Calculations on the (221) face of CsCl-type ScCo with r2SCAN yield a surface energy of 2.06 J/m². Calculations on the (10-11) face of titanium aluminum carbide 312 MAX phase with r2SCAN yield a surface energy of 2.31 J/m². With r2SCAN, we obtain for Y2PdSb2 [P-4m2] a density of 6.62 g/cm³, an energy above competing phases of 48 meV/atom, a cohesive energy of 4.74 eV/atom and a states at Fermi level of 0.13 per eV per atom. With r²SCAN, from the optical spectrum, we obtain for LiY4Al3 [Im-3m] a plasma energy of the free electrons of 3.64 eV. With r2SCAN, we obtain for cobalt antimony sulfide [P213] (temperature: 600, carriers: electrons, doping: 19) a mobility of electrons at 600 K by AMSET along the second-best axis of 17 cm²/(V s), a share of polar phonons in the pure crystal's scattering of electrons at 600 K of 92 %, a rate at which polar phonons scatter electrons in the pure crystal at 600 K of 41.7 per ps, a mobility with 10¹⁹ electrons per cm³ at 600 K by AMSET of 15 cm²/(V s), a conductivity with 10¹⁹ electrons per cm³ at 600 K by AMSET of 24 S/cm and a peak power factor with electrons at 600 K by AMSET along the best axis of 70.9 μW/(cm K²). With r2SCAN, we obtain for Sc2TlS [R-3m] a density of 6.45 g/cm³, an energy above competing phases of 6 meV/atom, a cohesive energy of 4.54 eV/atom and a states at Fermi level of 0.49 per eV per atom. With r²SCAN+rVV10, we obtain for silver zinc tin sulfide [I-42m] a strongest infrared line of 326 cm⁻¹, a strength of the strongest infrared line of 596 km/mol per formula unit, a strength per volume of all the infrared lines of 10.43 km/mol per Å³, a share of the strongest infrared line in the strength of all of 32 % and a highest vibration at Γ, without the longitudinal shift of 344 cm⁻¹. With r²SCANh, we obtain for ordered Mg0.25Zn0.75O [Cm] a formation energy of -1.97 eV per atom.